Task: estimate the r2SCAN, for the best-conducting or the mean polarisation result for MgScZr2N4 (No. 119).
Answer: energy of the lowest plasmon for the best-conducting or the mean polarisation 1.83 eV

Task: estimate the r2SCAN, for the best-conducting or the mean polarisation result for MgAl2Zr7N11 (Cm) (wavelength: 555, thickness: 200) (remark: above a zero of ε1 at 1.73 eV that is too damped to count).
Answer: energy of the lowest plasmon for the best-conducting or the mean polarisation 15.58 eV

Q: What does r2SCAN+rVV10, for the best-conducting or the mean polarisation give for Sc2SnSe6 (No. 162) (remark: above a zero of ε1 at 1.34 eV that is too damped to count)?
A: The energy of the lowest plasmon for the best-conducting or the mean polarisation is 7.88 eV.

Task: estimate the r2SCAN, for the best-conducting or the mean polarisation result for Lu5Zr2TiN8 (No. 166).
Answer: energy of the lowest plasmon for the best-conducting or the mean polarisation 1.87 eV

Task: estimate the r2SCAN, for the best-conducting or the mean polarisation result for AlZr6N4 (No. 63) (remark: above a zero of ε1 at 0.82 eV that is too damped to count).
Answer: energy of the lowest plasmon for the best-conducting or the mean polarisation 15.54 eV

Task: estimate the r2SCAN+rVV10, for the best-conducting or the mean polarisation result for LaSb9As (No. 129) (remark: above a zero of ε1 at 5.39 eV that is too damped to count).
Answer: energy of the lowest plasmon for the best-conducting or the mean polarisation 15.95 eV

Q: What does r2SCAN, for the best-conducting or the mean polarisation give for Sr3FeVReO9 (P3m1) (remark: above a zero of ε1 at 0.35 eV that is too damped to count)?
A: The energy of the lowest plasmon for the best-conducting or the mean polarisation is 1.81 eV.

Q: What does r2SCAN, for the best-conducting or the mean polarisation give for CrO2 (I4/m) (remark: above a zero of ε1 at 0.50 eV that is too damped to count)?
A: The energy of the lowest plasmon for the best-conducting or the mean polarisation is 1.80 eV.

Q: What does r2SCAN+rVV10, for the best-conducting or the mean polarisation give for Rb10Ag3O4 (R-3m)?
A: The energy of the lowest plasmon for the best-conducting or the mean polarisation is 2.10 eV.

Q: What does r2SCAN, for the best-conducting or the mean polarisation give for O3-NaTiO2 (No. 166)?
A: The energy of the lowest plasmon for the best-conducting or the mean polarisation is 2.00 eV.

Q: What does r2SCAN, for the best-conducting or the mean polarisation give for PtTe4 (No. 83)?
A: The energy of the lowest plasmon for the best-conducting or the mean polarisation is 5.87 eV.

Task: estimate the r2SCAN, for the best-conducting or the mean polarisation result for NaCaSi4 (No. 166) (remark: above a zero of ε1 at 1.02 eV that is too damped to count).
Answer: energy of the lowest plasmon for the best-conducting or the mean polarisation 14.23 eV

Q: What does r2SCAN, for the best-conducting or the mean polarisation give for CaGeSi (No. 187)?
A: The energy of the lowest plasmon for the best-conducting or the mean polarisation is 14.23 eV.

Q: What does r2SCAN, for the best-conducting or the mean polarisation give for Li10Au3Ge3Te2 (No. 160) (wavelength: 633, thickness: 10) (remark: above a zero of ε1 at 1.93 eV that is too damped to count)?
A: The energy of the lowest plasmon for the best-conducting or the mean polarisation is 14.00 eV.

Task: estimate the r2SCAN, for the best-conducting or the mean polarisation result for LiTa8Mo4N16 (No. 123) (wavelength: 633, thickness: 10) (remark: above a zero of ε1 at 2.52 eV that is too damped to count).
Answer: energy of the lowest plasmon for the best-conducting or the mean polarisation 15.59 eV

Task: estimate the PBEsol, for the best-conducting or the mean polarisation result for CaTm5MgS8 (Immm) (wavelength: 555, thickness: 200).
Answer: energy of the lowest plasmon for the best-conducting or the mean polarisation 1.73 eV